r2SCAN meta-GGA predicts that YNbSe4 (C2/c) (-2% biaxial strain in the (010) plane) (remark: without LO-TO splitting) has a top optical phonon of 287 cm-1.
MACE-MPA-0 (machine-learned potential) gives Co₂ZnSi (#65) a volume of 11.2 Å³/atom.